With LDA, we obtain for rock-salt rubidium iodide in Fm-3m a highest phonon at Γ with LO-TO splitting of 109 cm⁻¹ and a LO phonon at Γ of 109 cm⁻¹. In the lab, it shows a zone-centre LO phonon of 99 cm⁻¹ (NaCl structure, 298 K, IR reflectivity analysis).
Calculations on NaCl-type indium monotelluride with RPBE (remark: the same as without the splitting, since it is a metal in RPBE) yield a highest phonon at Γ with LO-TO splitting of 68.1 cm⁻¹.
With r²SCAN, we obtain for corundum-type Mg4Ta2O9 a highest phonon at Γ with LO-TO splitting of 827 cm⁻¹.
Calculations on rutile-type manganese(II) fluoride with PBEsol, harmonic, on the crystal relaxed again in that yield a highest phonon at Γ with LO-TO splitting of 469 cm⁻¹.
Calculations on PtSe2 (platinum diselenide) in P-3m1 with r²SCAN yield a highest phonon at Γ with LO-TO splitting of 230 cm⁻¹.
Calculations on HgCr2S4 in Fd-3m with LDA yield a highest phonon at Γ with LO-TO splitting of 391 cm⁻¹.
With r2SCAN+D4, we obtain for α-bismuth telluride a highest phonon at Γ with LO-TO splitting of 146 cm⁻¹.
Calculations on gurimite (barium orthovanadate) with HSE06 yield a highest phonon at Γ with LO-TO splitting of 961 cm⁻¹.
With LDA, we obtain for magnesium aluminate spinel in Fd-3m a highest phonon at Γ with LO-TO splitting of 848 cm⁻¹.
With PBE0, we obtain for inverse spinel magnesium ferrite in Imma a highest phonon at Γ with LO-TO splitting of 739 cm⁻¹.
With revPBE+D3, we obtain for rock-salt europium selenide in Fm-3m (remark: the same as without the splitting, since it is a metal in revPBE+D3) a highest phonon at Γ with LO-TO splitting of 151 cm⁻¹. In the lab, it shows a zone-centre LO phonon of 189 cm⁻¹ (cubic, 2 K, IR measurement).
Calculations on pyrochlore yttrium dititanate in Fd-3m with revPBE+D3 yield a highest phonon at Γ with LO-TO splitting of 772 cm⁻¹.